First-principles data

interstitial Ni in a-SiCN:H with 39 at.% H, Fermi level at mid-gap | r²SCAN+rVV10 on r²SCAN geometries (remark: not checked against measurements; the glass is a bond-switching model) | most stable charge state 0.00 e
cubic Cu in Fm-3m, solute Ru on the (111) surface, unreconstructed, with the B step (close-packed, with a triangular microfacet), on the vicinal (332) surface with terraces 11.7 Å wide, one Ru per 7.6 Å of step | r²SCAN+rVV10 on rescaled PBEsol geometries (remark: not checked against measurements; relaxed with another moment than this method's) | binding energy to the step (from its best terrace site to its best step site, positive if it gathers at steps) 0.26 eV | change in the step energy per length (on moving the Ru from the terrace to the step) -34 meV/Å | log10 of the ratio of its best step site's occupancy to its best terrace site's (dilute Boltzmann estimate at 25 °C) 4.4 | log10 of the ratio of its best step site's occupancy to its best terrace site's (dilute Boltzmann estimate at 200 °C) 2.8 | log10 of the ratio of its best step site's occupancy to its best terrace site's (dilute Boltzmann estimate at 400 °C) 1.9
O DB with two Hf back bonds near the amorphous HfO2/monolayer WS2 interface, 1.2 Å into the amorphous HfO2 from interface 1 | HSE06+D3(BJ) (remark: one site in one model) | net spin moment (charge state -1) 0.00 μB | length of the O atom's shortest bond, to Hf (charge state -1) 1.94 Å | intrinsic atomic orbital (IAO) charge of the O atom (charge state -1) -0.76 e
Hf0.5Zr0.5O2:Ga (Pca2₁, 6.25% cation-site substitution, 1.56% of O sites vacant for charge balance), (001) film at -3% biaxial strain, one quasi-random Hf15Zr15Ga2O63 cell, single domain, axis 1 the long one and 3 along the polarization as counted from fluorite | r2SCAN (remark: not checked against measurements; functionals disagree widely) | piezoelectric constant e33 0.11 C/m²
GaN (wurtzite), Si content 12.5% of cation sites, compensating cation vacancies 4.17% of cation sites, stress-free, one quasi-random Ga40Si6N48 cell, lowest unconstrained path found for polarization reversal in 48 formula units | LDA (remark: not checked against measurements) | switching barrier 99.1 meV per formula unit
SiO2(101) (α-cristobalite, 4.9 single silanols/nm²), band of the O-H stretch of OH bonded to Hf (the highest in wavenumber of 3 such; one mode per cell) at the reacting site before the step Hf-O-H* + SiH3(NiPr2) → Hf-O-SiH3* + HNiPr2 (earlier: HfCl4 binds at O-H and loses Cl as HCl, then H2O replaces the grafted group's Cl with OH, releasing HCl (three times)), 1.6 nm² cell | PBEsol (remark: not checked against measurements) | infrared intensity (per cell, field normal to the surface) 110 km/mol
clean molybdenum (110) surface, reaction GaMe3 → GaMe2* + Me* (dissociative adsorption), 1.12 nm² cell | rev-vdW-DF2//r²SCAN+rVV10 (remark: not checked against measurements) | adsorption energy before reaction (negative if bound) -1.65 eV | reaction energy (from the separated reactants to the product) -2.52 eV
gaseous Si2H5Cl, name: chlorodisilane | ωB97M-V without VV10//ωB97X-D3(BJ) | dipole moment 1.39 D | mean static electronic polarizability 10.8 Å³
C segregant at the Al-terminated Mo(110)/α-Al2O3(0001) coincidence interface, one solute atom per 0.77 nm², matched at 11:4 surface cells, rotated by 7.1°, Al2O3 strained by 2.4% and -3.9% | r2SCAN (remark: not checked against measurements; an idealized interface, with no sites tried inside the Al2O3; the cell's two interfaces act on each other across the thin layer) | segregation energy from an interstitial site in bulk Mo (negative if bound) (most stable site) -2.00 eV
bare W(110) slab, surface W atom (bonded to 10 W, and to F of the adsorbate; 0.2 Å above the adsorbate-free surface's top heavy atom; one of 2 alike) beside reacted SF6 (split into FS (on W) and 5 × F (on W)), coverage 0.88 per nm² | r²SCAN on r²SCAN+rVV10 geometries (remark: other products may be lower) | Bader charge of W (ground state) 0.55 e | Bader charge of W (with the core hole, counting its charge) 0.00 e | range of the initial-state W 4f7/2 shifts over the like atoms (highest less lowest) 0.11 eV
gas-phase reaction MgCl → Mg + Cl | a collision-limit estimate on ωB97M(2)//PBE0-D3(BJ) (remark: not checked against measurements) | log10 of an upper bound on the high-pressure rate constant in s⁻¹ (200 °C) -20.0 | log10 of an upper bound on the high-pressure rate constant in s⁻¹ (300 °C) -14.1 | log10 of an upper bound on the high-pressure rate constant in s⁻¹ (400 °C) -9.9
rock salt AlN with Zn on 12.5% of the cation sites and Mo on 4.17% of the cation sites, stress-free, one quasi-random Al40Zn6Mo2N48 cell | PBEsol (remark: not checked against measurements) | lattice constant a 4.099 Å
polar orthorhombic (Pca21) ZrO2 with Mg on 3.12% of the cation sites and compensating vacancies on 1.56% of the O sites, clamped to the polar phase's (111) plane at +2% biaxial strain, in its own lowest orientation, one quasi-random Zr31MgO63 cell | PBEsol (remark: not checked against measurements) | shortest edge of the pseudocubic cell 5.092 Å | middle edge of the pseudocubic cell 5.107 Å | longest edge of the pseudocubic cell 5.296 Å
MgO(100) (clean surface), etch step Cl2(g) → Cl (on 1 Mg) + Cl (on 1 O) (Cl2 breaking its Cl-Cl bond), 1.41 nm² cell | rev-vdW-DF2//r²SCAN+rVV10 (remark: not checked against measurements) | adsorption energy before reaction (negative if bound) -0.71 eV | reaction energy (from the separated reactants to the product) 0.14 eV
fcc Pb | PBEsol | lattice constant a 4.934 Å [experiment: a = 4.939 Å (fcc)]
interstitial Ba in a-SiCN:H with 39 at.% H, charge 0, mean over cells' lowest sites | r2SCAN (remark: the glass is a bond-switching model) | Bader charge of Ba 1.53 e | net spin moment 0 μB